Computed values

Calculations on W$_{2}$Mo$_{2}$S$_{3}$Se$_{5}$ in P3m1 (+1.5% biaxial strain in (0001), no Poisson relaxation) with DFT-PBEsol yield a theoretical smallest direct gap of 0.946 eV.
Calculations on the cadmium copper oxide Cd$_{2}$CuO$_{3}$ in Immm with DFT-PBE yield a volume of 12.7 Å^3/atom.